First-principles data

Task: estimate the DFT (r2SCAN) result for In$_4$Pd$_4$Sc$_3$ [#71].
Answer: Drude plasma frequency 3.47 eV, Fermi-surface rms average of v$_F$ 4.66 ×10⁵ m/s, bulk resistivity × electron mean free path 21.1 ×10⁻¹⁶ Ω m², ħω_p,min 2.54 eV, maximum plasma energy ħω_p 4.36 eV and product of resistivity and electron mean free path along the most favourable axis 12.3 ×10⁻¹⁶ Ω m²

Task: estimate the DFT (r2SCAN) result for Zn$_{10}$ZrMg [#47].
Answer: n(Zr 4d) per atom summed over filled states 3.8, Zr 4d-band center vs. E$_F$ (occupied states) -1.82 eV, n(Zn 3d) per atom summed over filled states 10 and Zn 3d-band center vs. E$_F$ (occupied states) -7.99 eV